First-principles data

At the HSE06 (partly with r2SCAN force constants) + T-matrix and Boltzmann transport level, Bi on As's site in zinc-blende InAs (F-43m) (neutral, 1e20 defects/cm³) (remark: the same calculation in r2SCAN missed its lab check) shows a κ_lat(200 K) of 21.0 W/(m·K), a κ_lat(400 K) of 11.5 W/(m·K) and a κ_lat(600 K) of 7.87 W/(m·K).
At the DD-PBE0 on HSE06 geometries level, a zirconium-on-magnesium substitution in MgO (charge 0, spin 1, about D4h symmetry, nucleus: O with 5 Mg at 2.02 to 2.14 Å and 1 Zr at 2.21 Å, 2.21 Å from the atom with the most spin, mean of 4 alike) shows an a_iso(¹⁷O) of 0.23 MHz, a uniaxial hyperfine constant b of the oxygen-17 nucleus (A∥ = a + 2b) of -3.37 MHz, a CQ(¹⁷O) of -1.08 MHz and a N↑ − N↓ in the atom's Voronoi cell of 0.065 electrons.
According to r2SCAN, V_O near the SiO₂/Ge(001) interface (0.4 Å into the Ge from interface 2, at a site bonded to 2 Ge) (remark: one site in one model; a metastable level in HSE06; the same calculation in HSE06 missed its lab check) has a (-1/-2) charge transition level above the Ge VBM of 0.22 eV.
At the HSE06 on r2SCAN geometries level, a Ga atom (neighbours O at 1.83, 1.85 and 1.96 Å; H at 1.59 Å; nearest metal Ga at 2.86 Å; 1.59 Å from the defect) at an O vacancy holding two H (charge +2; as one H on metal and a hydroxyl; the missing O was bonded to 1 In and 2 Ga; nearest metals Ga at 1.8 Å, In at 2.2 Å, Ga at 2.5 Å, Ga at 3.4 Å and Ga at 3.8 Å) in amorphous InGaZnO_x (In/Ga/Zn molar ratio 2/3/1) (remark: such values missed their lab check; a learned potential made the glass; the sign means little, as η is near 1) shows a ⁷¹Ga quadrupole coupling constant (C_Q) of -24.6 MHz and an electric-field-gradient (EFG) asymmetry η of 0.98.
According to r2SCAN, an O atom (bonded to 1 Ga and 3 Zn; 2.93 Å from the defect) at an O vacancy holding one H (charge +1; as H on metal; the missing O was bonded to 2 Ga and 1 Zn; nearest metals Ga at 2.1 Å, Zn at 2.3 Å, Ga at 2.4 Å, Ga at 3.0 Å and Zn at 3.2 Å) in a-GaZnO (Ga:Zn = 1:2) (remark: such values missed their lab check; a learned potential made the glass; includes a lasting rearrangement of the glass) has a C_Q (e²qQ/h) of ¹⁷O of -3.01 MHz and an electric-field-gradient (EFG) asymmetry η of 0.82.
At the r2SCAN+rVV10 level, Cl-covered Ta(110) at a coverage of 6.5 Cl atoms/nm², starting from the clean surface (surface area of 0.92 nm² per cell) (remark: this method missed its lab check on level shifts) shows a vacuum level relative to the Fermi level of 4.11 eV and a work-function difference, modified minus unmodified surface of -0.83 eV.
At the LAK ΔSCF on r2SCAN geometries level, a-InGaO (In:Ga = 1:2) (defect-free quenched configuration #7) (remark: such values missed their lab check; a learned potential made the glass) shows an avg. O 1s − In 3d BE separation shift (sample minus In₂O₃ crystal) of 0.33 eV and a shift in the mean binding-energy separation (O 1s minus Ga 2p) with respect to crystalline β-Ga₂O₃ of -0.10 eV.
According to transition-state theory with Eckart tunneling on r2SCAN-D4//ωB97X-D3(BJ), the gas-phase ligand-exchange reaction WCl₆ + GeH₄ → WHCl₅ + GeH₃Cl (remark: not checked against measurements; part of the path wasn't followed, so the barrier may be higher) has a log₁₀ of the second-order rate constant (cm³ molecule⁻¹ s⁻¹) in the infinite-pressure limit at 100 °C of -29.1, a log₁₀ of the second-order rate constant (cm³ molecule⁻¹ s⁻¹) in the infinite-pressure limit at 200 °C of -25.6, a log₁₀ of the second-order rate constant (cm³ molecule⁻¹ s⁻¹) in the infinite-pressure limit at 300 °C of -23.2 and a log₁₀ of the second-order rate constant (cm³ molecule⁻¹ s⁻¹) in the infinite-pressure limit at 400 °C of -21.6.
According to r2SCAN ΔSCF on r2SCAN+rVV10 geometries, an F atom (bonded to C; F-C 1.32 Å; one of 2 alike) of intact adsorbed hexafluoroacetylacetone (enol) on hydroxylated monoclinic HfO2(001), with 7.6 bridging OH per nm² (coverage 0.95 per nm²) (remark: its lab check passed, but had no case like this; at best metastable, as a reacted form is lower) has an EB(F 1s) (adsorbate-free surface E_vac = 0, calibrated to one experimental line) of 693.65 eV.
According to PBE0-D3(BJ)/SMD//B3LYP-D4, the oxidative attack of Br₂ on the Si–Ge bond of the SiH₂(GeH₃)–GeH₃ cluster model of SiGe in water (+3 explicit H2O, 1 M etchant, 1-step oxidation) (remark: this method missed its lab check) has a ΔG(separated reactants → reactant complex) at 25 °C of 27.5 kJ/mol, a Gibbs energy of the transition state relative to the separated reactants (Si-O forms, Ge-Br forms, Si-Ge breaks, Br-Br breaks and H transfer, 25 °C) of 72.7 kJ/mol and a G(product complex) − G(separated reactants) at 25 °C of -233.0 kJ/mol.
At the HSE06 (partly with r2SCAN force constants) + T-matrix and Boltzmann transport level, Nb on Ga's site in wurtzite GaN (P63mc) (charge +1, 1 unpaired electron, no free-carrier scattering, 1e20 defects/cm³, 300 K, relaxation-time approximation) (remark: the same calculation in r2SCAN missed its lab check on dopants that give free carriers; the defect's scattering is probably a little low; leaves out scattering by the defect's spin or reorientation; from a small supercell, whose images affect the defect strongly) shows a phonon frequency f_50 at 50% of the accumulated κph of 3.8 THz and a phonon MFP at 50% thermal conductivity accumulation of 190 nm.
According to optB88-vdW//rev-vdW-DF2, the reaction HCHO* → HCO* + H* on Mo(110) precovered with 10.7 O per nm² (1.12 nm² cell) (remark: the same calculation in rev-vdW-DF2 missed its lab check on clean surfaces' barriers; the layer has a lower arrangement that the search missed; any barrier to entering the layer is left out) has a TS energy vs. gas-phase reactant of -1.06 eV.